compound & symmetry & system & method & remark & result \\
\hline
amorphous HfO$_2$ with 6.7×10¹⁴ OH/cm² & - & reaction O-H* + HfCp(NMe2)3 → O-Hf(C5H5)(NMe2)2* + HNMe2 (HfCp(NMe2)3 = (cyclopentadienyl)tris(dimethylamido)hafnium) at a full inhibitor layer of 3-hexyne (bound by hexyne + H* → C6H11*; 2.5 per nm²), less one molecule per cell,, surface cell area 1.19 nm², p = 10 Pa & transition-state theory on optB88-vdW//r2SCAN+rVV10 & not checked against measurements; a spectator ligand has slipped on or left its metal; one patch of a glass that a learned potential made; with estimated vibrations & log10 of the reverse rate constant in s⁻¹ (250 °C) 12.2 \\
the aqueous equilibrium [ZnF(H2O)5]⁺ ⇌ [ZnF(OH)(H2O)3] + H2O + H⁺ & - & - & r2SCAN-D4/SMD//B3LYP-D4 with 12 explicit outer waters & the same calculation in ωB97M-V/SMD missed its lab check; the method's mean absolute error on like measurements is 2.6 log units & pKa at 25 °C 7.3 \\
reaction NbH3Cp2* → NbH2Cp2* + H* on Si-terminated NbSi2(10-12) precovered with 4.9 I per nm² & - & lateral cell area: 2.05 nm² & rev-vdW-DF2 & the barrier may be far too high, as the path may not begin at the reactant's lowest pose; the layer rearranges into a higher form than its reference, and a lower one may exist & Nb-H distance in the transition state (breaking bond) 2.60 Å; magnitude of the transition state's imaginary frequency (rigid slab) 456 cm-1; net Bader charge on the adsorbate in the transition state -1.59 e; zero-point correction to the forward barrier -0.12 eV \\
adsorbed H atom on the Si-terminated CoSi$_2$(111) surface precovered with 6.3 I atoms/nm² & - & lateral cell area: 1.12 nm² & rev-vdW-DF2 & this method missed its lab check on clean surfaces; the layer rearranges into a lower form than its reference & formation energy (against H2(g)) -0.27 eV; change in adsorption energy from the clean surface (positive if weaker) 0.09 eV \\
amorphous InGaZnO4 of low density (5.24 g/cm³) & - & O atom (neighbours Ga at 1.87 Å (which has 4 O), In at 2.03 Å (5 O), In at 2.19 Å (5 O); 2.39 Å from the defect) at an O vacancy (charge +2; the missing O was bonded to 1 In and 2 Zn; nearest metals Zn at 2.2 Å, In at 2.4 Å, Zn at 3.0 Å, Ga at 3.1 Å and Ga at 3.2 Å) & LAK on r2SCAN geometries & such values missed their lab check; a learned potential made the glass; the sign means little, as η is near 1 & quadrupole coupling C_Q of ¹⁷O -4.05 MHz; field-gradient asymmetry η 0.96 \\
Ru–C$_2$H$_4$ bond cleavage in gas-phase Ru(C$_2$H$_4$) & - & - & CCSD(T)//ωB97X-D3(BJ) & not checked against measurements; an atom's spin-orbit lowering may be too small & bond dissociation energy at 0 K 1.45 eV \\
α-cristobalite SiO2(101) with 4.9 single silanols per nm² & - & reaction O-WF5* + H → O-WF4* + HF (ligand's removal by a hydrogen atom; following O-H* + WF6 → O-WF5* + HF; the grafted W is bonded to one O of the surface), 1.63 nm² cell & HSE06-D3(BJ)//r2SCAN+rVV10 & not checked against measurements & reaction energy (from the separated reactants to the separated products) -1.28 eV; reaction energy (from the separated reactants to the separated products, at the best site found) -1.41 eV; reaction energy (from the separated reactants to the adsorbed products, before desorption) -1.34 eV; desorption energy of the gaseous product 0.06 eV \\
monoclinic molybdenum oxytribromide & P2$_1$/c & - & r2SCAN+rVV10//rev-vdW-DF2 & not checked against measurements; open d shells are described poorly without a U & harmonic free energy of formation at 200 °C (from solid Mo and O2 gas at 1 bar and Br2 gas at 1 bar) -0.941 eV/atom; harmonic free energy of formation at 300 °C (from solid Mo and O2 gas at 1 bar and Br2 gas at 1 bar) -0.878 eV/atom; harmonic free energy of formation at 400 °C (from solid Mo and O2 gas at 1 bar and Br2 gas at 1 bar) -0.816 eV/atom \\
Si(111), with one H on each top Si atom & - & reaction Si-H* + BCl3 → Si-BCl2* + HCl (ligand exchange on a hydrogen-ended surface), 1.15 nm² cell & r2SCAN+rVV10 & - & change in the cell's outward dipole (at the transition state, from the surface before the step) -0.30 e Å; Hirshfeld charge of the reacting Si atom (at the transition state) 0.05 e; Hirshfeld charge of the reacting H atom (at the transition state) 0.01 e; Hirshfeld charge of the reacting B atom (at the transition state) 0.07 e; Hirshfeld charge of the reacting Cl atom (at the transition state) -0.08 e; change in the cell's outward dipole (after the step, with any gaseous product gone, from the surface before the step) -0.06 e Å \\
dissociative electron ionisation of isolated B(OH)$_2$ (products: B(OH), OH⁺, 2 e⁻) & - & - & PBE0-D3(BJ)//ωB97X-D3(BJ) & not checked against measurements & thermochemical threshold energy at 0 K 17.34 eV \\
HfO$_2$/In-terminated InAs(001) & - & In atom (bonded to 1 H at 1.76 Å, 1 O at 2.24 Å and 2 As at 2.57 to 2.63 Å; 1.0 Å into the InAs from the interface) in a stack & HSE06 ΔSCF & atoms' shifts narrowly missed their lab check; one small model of the interface & core-level In 3d binding-energy shift (relative to the mean line inside the InAs) -0.07 eV \\
ZnF$_2$(110) & - & reaction Zn* + 2 F* + H(Me2amd)(g) → Zn vacancy + ZnF(Me2amd)(g) + HF(g) (Me2amd = N,N'-dimethylacetamidinate) at a top Zn atom (originally bonded to 5 F), A = 1.65 nm² per surface cell & rev-vdW-DF2//r2SCAN+rVV10 & r2SCAN+rVV10 missed its lab check on which materials etch & overall reaction energy per atom removed 3.02 eV \\